First-principles data

L12 Pd3Y (Pm-3m, #221)
functional: GGA-PBEsol
density: 10.15 g/cm³
mean distance to the nearest neighbour: 2.869 Å
lattice constant a: 4.057 Å
mean distance from the Y site to its 12 nearest neighbours: 2.869 Å
expt.: a = 4.076 Å (ordered Cu3Au type)

TaCs3Se4 (I-42m, #121)
functional: GGA-PBEsol
density: 3.773 g/cm³
mean distance to the nearest neighbour: 2.817 Å
lattice constant a: 7.507 Å
lattice constant c: 13.99 Å
mean distance from the Cs site to its 4 nearest neighbours: 3.516 Å